Computed values

| Crystal | Symmetry | Functional | Remark | E_mix (ref. Li₂S and Li₂O, both Fm3̄m) [meV atom⁻¹] |
|---|---|---|---|---|
| Li₈S₃O | No. 221 | DFT-PBEsol | doubtful: the cell and its end members may not have kept one structure | 78.80 |